DFT results

compound  symmetry  system  experimental value  functional  remark  result
ScTaGa2As2  F222  -  -  GGA-PBEsol  -  N(E) within ~0.2 eV of E_F 0.389 states/eV per atom
(111)-oriented YB6 surface  No. 221  9.3 Å film  -  GGA-PBEsol  -  N(E) within ~0.2 eV of E_F 0.078 states/eV per atom
ordered W0.5Mo0.5SSe  No. 8  nanosheet, 2 layers  -  r²SCAN  -  ionization potential 5.36 eV
PbSnSTe  R3m  (11-20) surface, 8.8 Å film  -  r²SCAN  -  calculated minimum direct energy gap 1.286 eV
(110)-oriented InP surface  -  12.5 Å film  ionisation energy = 5.69 eV ((110) face, photothreshold)  HSE06@PBE  -  ionization potential 5.58 eV
(100)-oriented CsCuCl2Br surface  No. 63  10.8 Å film  -  GGA-PBEsol  doubtful  net magnetization 0.20 μB per atom
HfZrTi2Se8  P2/m  As substituting for Se (site 3 of 4), 1 in 16  -  PET-OMat-S (machine-learned potential)  doubtful: it includes the strain energy of another functional's geometry  substitution energy E_sub 1.97 eV
ordered Ga0.5Al0.5N  No. 156  neutral Ga on the Al site (GaAl) (site 1 of 3), 48-atom cell  -  PBE0@PBE  -  calculated largest E_g near the Fermi energy 4.404 eV; calculated E_LUMO − E_HOMO 4.404 eV
K2NiF4-type K2MnF4  -  neutral H in an interstitial position (H_i), 28-atom cell  -  WC  -  total magnetic moment per cell 1 μ_B; largest atomic spin magnetic moment 4.516 μ_B
ZrCuSi2  No. 129  Hf dopant on a Zr site (HfZr), 12.5% Hf  -  LAK  -  N(E) within ~0.4 eV of E_F 0.363 states/eV per atom
MnNi2Cl6  No. 12  nanosheet, 2 layers  -  rev-vdW-DF2  -  net magnetization 1.00 μB per atom
Ru  Fm-3m  -  -  GGA-PBEsol  -  N(E) within ~0.2 eV of E_F 1.104 states/eV per atom; average electron speed at the Fermi level 6.656 10⁵ m/s
delta-Al3Ni2  -  neutral Al vacancy (VAl) (11-fold site), 30-atom cell  -  SCAN  -  N(E) within ~0.4 eV of E_F 0.357 states/eV per atom
Co3Ag  No. 139  -  -  MACE-MPA-0 (machine-learned potential)  -  formation energy per atom 0.36 eV per atom
ordered In0.5Ga0.5Se  No. 156  nanosheet, 1 layer  -  PBE+D3(BJ)  -  formation energy per atom -0.44 eV per atom
(11-20)-oriented InGa2SbAs2 surface  No. 156  4.3 Å film  -  MACE-MPA-0 (machine-learned potential)  -  surface formation energy 0.40 J/m^2